Calculated properties

- AuZr4As(101) surface (P4/mcc), 6.3 Å film: HSE06 hybrid DFT (remark: doubtful: it includes the strain energy of another functional's geometry) surface energy 1.68 J/m^2
- Ni4CoFeS8 (I-4m2), neutral Co_i, 28-atom cell: DFT-LDA density of electronic states g(E) within roughly 0.4 eV on either side of the Fermi level 0.547 states/eV per atom
- Rh2ZrHf3 (P4mm), Ta_Hf (next to 5 Hf, 4 Rh and 4 Zr), 1 in 12: r²SCAN+SOC density of electronic states g(E) within roughly 0.4 eV on either side of the Fermi level 0.681 states/eV per atom
- Bi4Sb2Se3Te6 (P3m1), neutral Sb-on-Bi antisite (site 2 of 4), 45-atom cell: r²SCAN+D3(BJ) average outward displacement of the defect's nearest neighbors -0.037 angstrom, largest host-atom relaxation distance 0.071 angstrom
- Al6Mn (Cmcm), Ag_Mn, 1 in 6: rMS-RPBEl density of electronic states g(E) within roughly 0.4 eV on either side of the Fermi level 0.318 states/eV per atom
- AlZn5Cu6 (Cmmm): r2SCAN meta-GGA calculated band gap 0.00 eV
- Pt2YMg(110) surface (Fm-3m), 4.7 Å film: SevenNet-l3i5 (machine-learned potential) surface energy 0.86 J/m^2
- AlPd8Fe2(100) surface (C2/m), 19.8 Å film: GGA-PBEsol density of electronic states g(E) within roughly 0.2 eV on either side of the Fermi level 0.672 states/eV per atom, electron spin polarization in an energy window around EF -49.14 %, maximum atom-resolved spin moment 3.345 μB
- ZrIr2Pt (P4/mmm), neutral Pt-on-Ir antisite, 32-atom cell, from the pure elements: GGA-PBEsol defect formation energy -0.43 eV
- PdV(001) surface (P4/nmm), 11.9 Å film: BEEF-vdW surface energy 1.45 J/m^2
- ScY7O12 (Pm): r2SCAN meta-GGA crystal density 5.652 g/cc, average nearest-neighbor distance ⟨dNN⟩ 2.232 angstrom, a 5.936 angstrom, b-axis lattice constant 3.283 angstrom, length of lattice vector c 12.95 angstrom, lattice parameter β (conventional cell) 90.48 degrees
- CdSiP2 (I-42d), Sb substituting for P, 1 in 16: SCAN+rVV10 (remark: doubtful: it includes the strain energy of another functional's geometry) energy of substitution 1.16 eV
- Zn4Ni4AuPd7 (Fd-3m), far pair: PET-OMat-S (machine-learned potential) (remark: doubtful: the cells may differ in a second way, such as a distortion that only some of them made, so their differences needn't come from the stated change) defect pairing energy (negative when pairing is favourable) 0.015 eV
- AlGa4N3P2 (C2): GW (G0W0 from PBEsol) calculated direct band gap 2.345 eV
- Al5GaN5P (R3), As_N (site 2 of 3), 1 in 10: mBJ calculated largest gap near EF 2.078 eV, calculated E_LUMO − E_HOMO 2.078 eV
- Os2RuZn3F18 (P3): DFT-LDA net magnetization 0.25 μB/atom
- BaSn5Te6 (C2/m), neutral Te vacancy (site 2 of 2), 36-atom cell, from the pure elements: PET-MAD-S 1.6 (machine-learned potential) defect formation energy 1.98 eV
- InAlTe3 (P21/c), (001) surface, 11.1 Å film: HSE06 hybrid DFT calculated direct band gap 1.630 eV
- NbZrPb2O6 (R3m), Au_Pb (site 1 of 2), 1 in 8: PET-OMAD-S (machine-learned potential) energy of substitution -0.35 eV
- stannite-type CZGeS, W_Ge, 1 in 4: r²SCAN+D3(BJ)-ATM net μ_spin per cell 2 μB
- B5PAs3Sb (R3m), neutral B vacancy (next to 1 As and 3 Sb), 40-atom cell, from the pure elements: HSE06 hybrid DFT (remark: doubtful: it includes the strain energy of another functional's geometry) defect formation energy 0.63 eV
- Zn10STe9 (P1): GW (G0W0 from r²SCAN) calculated largest gap near EF 1.776 eV, calculated E_LUMO − E_HOMO 1.776 eV
- SrRuIrGa2 (I-4m2), neutral Ga-on-Ru antisite, 25-atom cell, from the pure elements: PET-OMat-S (machine-learned potential) defect formation energy -0.45 eV
- ScAlO3 (P21/m), (010) surface, 6.5 Å film: GGA-PBEsol surface energy 1.51 J/m^2